First-principles data

compound	space group	system	method	remark	result
InGaAl2AsSb3	Pm	+1% uniaxial strain along [010]	r2SCAN	-	strain-induced change in total energy 0.747 meV per atom; uniaxial stress (tension positive) 0.833 GPa
α-MgCl2	R-3m	+1.2% biaxial strain in the (0001) plane	PBE+D3(BJ)	-	strain-induced change in total energy 1.606 meV per atom; average in-plane stress (σ$_{xx}$ + σ$_{yy}$)/2 (tensile > 0) 0.992 GPa
ScMgKN$_2$	P$\bar{4}$m2	uniaxial [001] strain of +2.4%	PBEsol	-	strain-induced change in total energy 2.216 meV per atom; uniaxial stress (tension positive) 1.539 GPa
InAl5P2As4	Pmm2	-2.4% biaxial strain in the (010) plane	GFN1-xTB (tight binding)	-	strain-induced change in total energy 8.929 meV per atom; average in-plane stress (σ$_{xx}$ + σ$_{yy}$)/2 (tensile > 0) -2.663 GPa
CuAu-I GaAlAs$_2$	-	+1% strain along [100], no Poisson relaxation	r2SCAN	-	strain-induced change in total energy 1.006 meV per atom; uniaxial stress (tension positive) 1.403 GPa
3R-gallium selenide	-	biaxially strained by -1% in the (0001) plane	PET-OMAD-S+D3(BJ) (machine-learned potential)	-	strain-induced change in total energy 1.817 meV per atom; average in-plane stress (σ$_{xx}$ + σ$_{yy}$)/2 (tensile > 0) -1.274 GPa
WTi3O8	C2/m	+2% biaxial strain in the (001) plane, other dimensions held	LDA	doubtful	strain-induced change in total energy 14.47 meV per atom; average in-plane stress (σ$_{xx}$ + σ$_{yy}$)/2 (tensile > 0) 10.67 GPa
Mn2PI	Cm	-2% uniaxial strain along [100]	SevenNet-0 (machine-learned potential)	doubtful	strain-induced change in total energy 1.262 meV per atom; uniaxial stress (tension positive) -0.842 GPa
Al$_3$PAs$_2$	Imm2	uniaxial [100] strain of +1%	GFN1-xTB (tight binding)	-	strain-induced change in total energy 0.576 meV per atom; uniaxial stress (tension positive) 0.847 GPa
zirconium pentatelluride	Cmcm	uniaxial [100] strain of +3%	PET-OMat-S+D3(BJ) (machine-learned potential)	-	strain-induced change in total energy 4.601 meV per atom; uniaxial stress (tension positive) 1.642 GPa
AlGa$_4$As$_4$Sb	Imm2	uniaxial [001] strain of -3.6%	PBE	-	strain-induced change in total energy 6.695 meV per atom; uniaxial stress (tension positive) -2.291 GPa
Fe3CoMn3	Cm	+0.5% biaxial strain in the (100) plane	MACE-MPA-0 (machine-learned potential)	-	strain-induced change in total energy 0.367 meV per atom; average in-plane stress (σ$_{xx}$ + σ$_{yy}$)/2 (tensile > 0) 1.024 GPa
Ge$_5$Si	Imm2	under biaxial strain of +1% in the (001) plane, other dimensions fixed	Tersoff (force field)	-	strain-induced change in total energy 2.548 meV per atom; average in-plane stress (σ$_{xx}$ + σ$_{yy}$)/2 (tensile > 0) 1.803 GPa
beta-tridymite silica	-	uniaxial [1$\bar{1}$00] strain of -1%	MACE-MPA-0 (machine-learned potential)	-	strain-induced change in total energy 0.811 meV per atom; uniaxial stress (tension positive) -1.492 GPa
cadmium sulfide	P6$_3$mc	biaxially strained by +0.5% in the (10$\bar{1}$0) plane	Stillinger-Weber (force field)	-	strain-induced change in total energy 0.512 meV per atom; average in-plane stress (σ$_{xx}$ + σ$_{yy}$)/2 (tensile > 0) 0.673 GPa
Al$_4$PAs$_3$	R3m	biaxially strained by -3% in the (0001) plane	PET-MAD-S 1.6 (machine-learned potential)	-	strain-induced change in total energy 20.71 meV per atom; average in-plane stress (σ$_{xx}$ + σ$_{yy}$)/2 (tensile > 0) -5.262 GPa